AlBAs2 [P-4m2], (100) surface, 9.1 Å film / r2SCAN meta-GGA / surface energy: 0.88 J/m²
LaAuSn [#186], (11-20)-oriented surface, 7.1 Å film / HSE03 (remark: doubtful: it includes the strain energy of another functional's geometry) / surface energy: 1.10 J/m²
MoPt [#123], (101)-oriented surface, 9.0 Å film / HSE06 hybrid DFT (remark: doubtful: it includes the strain energy of another functional's geometry) / surface energy: 2.36 J/m²
TiMo2Al [#216], (110)-oriented surface, 8.8 Å film / r2SCAN meta-GGA / surface energy: 2.22 J/m²
Ir2PdSi2 [#127], (100)-oriented surface, 7.0 Å film / r2SCAN meta-GGA / surface energy: 2.18 J/m²
Mg2C3 [#58], (100)-oriented surface, 15.8 Å film / PET-OMat-S (machine-learned potential) / surface energy: 1.25 J/m²
LiCaCoH6 [F-43m], (110) surface, 9.4 Å film / vdW-DF-C09 / surface energy: 0.84 J/m²
Sr5CaO6 [#12], (010)-oriented surface, 10.8 Å film / vdW-DF3-opt2 (remark: doubtful: it includes the strain energy of another functional's geometry) / surface energy: 1.30 J/m²
MnCo4Ge6 [#121], (001)-oriented surface, 12.8 Å film / PET-OMat-S (machine-learned potential) / surface energy: 1.39 J/m²
GdCu2Ge2 [I4/mmm], (100) surface, 8.1 Å film / HSE03 (remark: doubtful: it includes the strain energy of another functional's geometry) / surface energy: 1.51 J/m²
W7Ag [#65], (100)-oriented surface, 7.9 Å film / DFT (PBEsol) / surface energy: 3.61 J/m²
Ga2SSeTe [#8], (010)-oriented surface, 5.8 Å film / MS1 (remark: doubtful: it includes the strain energy of another functional's geometry) / surface energy: 0.29 J/m²
Zr2IrPtSi2 [#31], (100)-oriented surface, 5.8 Å film / optB88-vdW (remark: doubtful: it includes the strain energy of another functional's geometry) / surface energy: 2.43 J/m²
CsPb2Cl5 [#71], (100)-oriented surface, 8.7 Å film / r2SCAN meta-GGA / surface energy: 0.19 J/m²
α-CuAlBr4 [P-42c], (101) surface, 15.0 Å film / GAM (remark: doubtful: it includes the strain energy of another functional's geometry) / surface energy: 0.07 J/m²
UCuPO [P4/nmm], (100) surface, 3.7 Å film / r2SCAN meta-GGA (remark: doubtful: it includes the strain energy of another functional's geometry) / surface energy: 1.17 J/m²
Sc6AlN7 [#12], (100)-oriented surface, 9.8 Å film / mBEEF (remark: doubtful: it includes the strain energy of another functional's geometry) / surface energy: 1.85 J/m²
MoCoGa [#107], (110)-oriented surface, 13.7 Å film / PET-OMat-S (machine-learned potential) / surface energy: 1.91 J/m²
Y3Ir [#62], (100)-oriented surface, 3.6 Å film / HSE06 hybrid DFT (remark: doubtful: it includes the strain energy of another functional's geometry) / surface energy: 1.24 J/m²
ordered YGa0.2Al0.8 [#123], (110)-oriented surface, 5.0 Å film / DFT-LDA (remark: doubtful: it includes the strain energy of another functional's geometry) / surface energy: 1.33 J/m²
MgGaNO [Pca21], (100) surface, 5.6 Å film / MACE-MPA-0+D3(BJ) (machine-learned potential) / surface energy: 1.67 J/m²
ScZrIn [P63/mmc], (10-10) surface, 17.3 Å film / vdW-DF2 (remark: doubtful: it includes the strain energy of another functional's geometry) / surface energy: 1.08 J/m²
Mg5Pt6Al [#71], (001)-oriented surface, 12.4 Å film / r²SCAN+SOC (remark: doubtful: it includes the strain energy of another functional's geometry) / surface energy: 1.58 J/m²
SrLaCu2Sb2 [#164], (11-20)-oriented surface, 8.8 Å film / r2SCAN meta-GGA / surface energy: 0.98 J/m²
Rh2Sn [Pnma], (110) surface, 10.0 Å film / BEEF-vdW (remark: doubtful: it includes the strain energy of another functional's geometry) / surface energy: 1.58 J/m²
Pd3Se [#63], (110)-oriented surface, 13.6 Å film / r²SCAN+SOC (remark: doubtful: it includes the strain energy of another functional's geometry) / surface energy: 1.11 J/m²
Co4Pt3Ni [#71], (010)-oriented surface, 3.7 Å film / MACE-MPA-0 (machine-learned potential) / surface energy: 2.12 J/m²
Zr8Au [I4/mmm], (110) surface, 13.5 Å film / r2SCAN meta-GGA / surface energy: 1.76 J/m²
TaAlN2 [#156], (11-20)-oriented surface, 9.3 Å film / HSEsol (remark: doubtful: it includes the strain energy of another functional's geometry) / surface energy: 1.09 J/m²
TlPbBr3 [#63], (100)-oriented surface, 8.7 Å film / HSE06 hybrid DFT / surface energy: 0.14 J/m²
Ti3Nb2Ru5 [#123], (101)-oriented surface, 9.0 Å film / r2SCAN meta-GGA / surface energy: 2.88 J/m²
IrRh8 [I4/mmm], (001) surface, 3.8 Å film / r2SCAN meta-GGA / surface energy: 2.72 J/m²